First-principles data

When the (01-13) surface of strontium tantalum oxide (Sr5Ta4O15) (space group P-3m1) is calculated with DFT (r2SCAN), the surface energy per unit area is 1.0 J m⁻².
When CdBeGe2N4 (space group I-4) is calculated with DFT (r2SCAN), the bulk modulus is 179 GPa.
We ran r2SCAN+rVV10 on LaMg2Sb2 (space group P-3m1) and found that its G is 28 GPa and its Young's modulus E is 72 GPa.
When silver palladium selenide (AgPd2Se3) (space group P-3m1) is calculated with DFT (r2SCAN), the net spin moment is 0.0 Bohr magnetons per atom.